{"formula": "a parallel bilayer of GaSe-type AlS on HfS2 in AbC AbbA stacking", "case": "sites lettered from the bottom, anions in capitals, strained to a common lattice", "xc": "HSE06 on r2SCAN+rVV10 geometries", "remark": "not checked against measurements", "valence band maximum with respect to the top-side vacuum level, at 0.30 of the Γ→K distance [eV]": -6.630, "fraction of the VBM probability density in layer 1 from the bottom [%]": 11, "fraction of the VBM probability density in layer 2 from the bottom [%]": 89, "CBM energy at the M point referenced to the top-surface vacuum level [eV]": -4.963, "CBM weight on layer 1 from the bottom [%]": 100, "CBM weight on layer 2 from the bottom [%]": 0.00}
{"formula": "monolayer SnSiSeTe in the SnS structure (Si, Se above, Sn, Te below)", "case": "relaxed from a polar start", "xc": "HSE06 on r2SCAN+rVV10 geometries", "remark": "not checked against measurements; another form is lower than the polar one", "valence-band maximum (VBM) referenced to the upper vacuum level, located 0.80 of the way along Γ→X [eV]": -5.488, "conduction band minimum at Y relative to the top vacuum level [eV]": -4.253}